crystal & system & functional & remark & result \\
\hline
α-cristobalite SiO2(101) with 4.9 F per nm² & ligand transfer F* + PCl3 → Cl* + PFCl2, which hands Cl to a top Si atom (originally bonded to 3 O and 1 F), 1.63 nm² cell & transition-state theory on HSE06-D3(BJ)//r²SCAN+rVV10 & r2SCAN+rVV10 missed its lab check on barriers & log10 of the rate per empty site in s⁻¹ for gas-phase reactant at 1 Torr crossing the barrier at 150 °C -22.0; log10 of the rate per empty site in s⁻¹ for gas-phase reactant at 1 Torr crossing the barrier at 250 °C -17.6; log10 of the rate per empty site in s⁻¹ for gas-phase reactant at 1 Torr crossing the barrier at 350 °C -14.5; log10 of the kinetic constant in s⁻¹ for the adsorbed molecule passing over the barrier at 150 °C -15.0; log10 of the kinetic constant in s⁻¹ for the adsorbed molecule passing over the barrier at 250 °C -9.9; log10 of the kinetic constant in s⁻¹ for the adsorbed molecule passing over the barrier at 350 °C -6.4 \\
fluorine-passivated Si(100)-2×1 surface with one fluorine atom on each dimer atom & etch step CF3(g) → CF3 (on the site's neighbour Si), with none of the surface's bonds parted (the first reaction of CF3• near the Si-Si back bond of (*Si)2(*SiF)SiF), 1.18 nm² supercell & transition-state theory on RPBE//r²SCAN+rVV10 & r2SCAN+rVV10 missed its lab check on barriers; another bond may react more easily; semilocal DFT tends to lower or remove radicals' barriers & log10 reaction rate (s⁻¹ per free site, from gas, 1 Torr, 25 °C) -16.2; log10 reaction rate (s⁻¹ per free site, from gas, 1 Torr, 250 °C) -8.7; log10 reaction rate (s⁻¹ per free site, from gas, 1 Torr, 600 °C) -4.5 \\
Ge(111) with a full layer of F, one on each top Ge atom & etch step (*Ge)3GeF + H2O(g) → (*Ge)2GeF(OH) + *GeH (H2O breaking the Ge-Ge back bond), surface unit cell of 1.25 nm² & transition-state theory on rev-vdW-DF2//r²SCAN+rVV10 & r2SCAN+rVV10 missed its lab check on barriers & log10 of the rate per empty site in s⁻¹ for gas-phase reactant at 1 Torr crossing the barrier at 25 °C -19.9; log10 of the rate per empty site in s⁻¹ for gas-phase reactant at 1 Torr crossing the barrier at 250 °C -10.5; log10 of the rate per empty site in s⁻¹ for gas-phase reactant at 1 Torr crossing the barrier at 600 °C -5.4; log10 of the kinetic constant in s⁻¹ for the adsorbed molecule passing over the barrier at 25 °C -16.5; log10 of the kinetic constant in s⁻¹ for the adsorbed molecule passing over the barrier at 250 °C -4.3; log10 of the kinetic constant in s⁻¹ for the adsorbed molecule passing over the barrier at 600 °C 2.2 \\